Calculated properties

According to PET-OMat-S (machine-learned potential), Al6P2AsSb3 (P3m1) has a C44 of 29.19 GPa, a Poisson's ratio (Hill) of 0.269, a H_V (empirical estimate) of 4.889 GPa, a longitudinal sound velocity v_l (polycrystalline) of 5.357 km s⁻¹, a transverse wave speed c_T in a polycrystalline solid of 3.014 km s⁻¹ and an elastic-constant Debye temperature T_D of 337.9 K.

At the BEEF-vdW level, hexagonal scandium carbide (Sc2C) (#186) shows an E_form of -0.5 eV/atom.

At the PET-MAD-S 1.6 (machine-learned potential) level, orthorhombic intermetallic TaPt2 (#63) (strained +4.5% in shear between [001] and [100]) (remark: without LO-TO splitting) shows a highest optical phonon frequency at Γ of 178 cm-1.

At the DFT (r2SCAN) level, tetragonal intermetallic AgCu2Sn (#119) shows a volume of 16 A^3/atom.

At the PET-OMAD-S (machine-learned potential) level, tetragonal intermetallic Pd5Pt (#123) shows a volume of 15 A^3/atom.

According to DFT-PBEsol, tetragonal intermetallic Sm2ZnIn (#123) has a lattice parameter along the a axis of 3.646 Å, a lattice parameter c of 7.809 Å, a density of 7.693 g/cm³ and a ⟨d_NN⟩ of 3.189 Å.

According to DFT (r2SCAN), trigonal GaBP2 (#156) (uniaxial [1-100] strain of +1%) has a strain energy per atom of 0.955 meV/atom and a longitudinal stress in uniaxial tension (+) or compression (−) of 2.041 GPa.

At the r2SCAN0 level, SnGeSi4 (I-4m2) (-2.25% biaxial strain in the (001) plane, other dimensions held) shows a calculated minimum direct band gap of 1.613 eV.

According to hybrid DFT (HSE06), tetragonal zirconium cobalt phosphide (ZrCo2P2) (#139) (remark: without LO-TO splitting) has a highest optical phonon frequency at Γ of 489 cm-1.

At the DFT-PBEsol level, tetragonal intermetallic Sc3AgGa2 (#123) (remark: without LO-TO splitting) shows a highest optical phonon frequency at Γ of 227 cm-1.

According to r2SCAN+rVV10, orthorhombic barium copper oxide (BaCuO2) (#63) (remark: doubtful: a missing or small moment may come from starting with too little spin, or none) has an average DOS within approximately ±0.2 eV of the Fermi level of 0.167 states/eV per atom.

At the MACE-MPA-0 (machine-learned potential) level, orthorhombic strontium platinum oxide (Sr2PtO4) (#65) shows a lowest Γ-point phonon frequency excluding acoustic modes (imaginary reported as negative) of 86.59 cm-1.

At the DFT-PBEsol level, rhombohedral PbB2HfO6 (#148) shows a hole effective mass (harmonic mean over directions) of 1.551 m_e, a polycrystalline shear modulus in the Voigt-Reuss-Hill approximation of 47.42 GPa, an isotropic Young's modulus in the Voigt–Reuss–Hill (VRH) scheme of 124.9 GPa, a C11 of 253.7 GPa and a C12 of 89.85 GPa.

At the DFT (r2SCAN) level, orthorhombic intermetallic Mo4Cu3Pt (#42) shows an average DOS within approximately ±0.2 eV of the Fermi level of 0.642 states/eV per atom.

According to PET-OMAD-S (machine-learned potential), cubic intermetallic Nb3Ru (#225) has an energy per atom referenced to the P4/mmm structure of -12.60 meV/atom.

At the DFT-PBEsol level, orthorhombic MgAg2SiS4 (#31) shows a static relative permittivity of 8.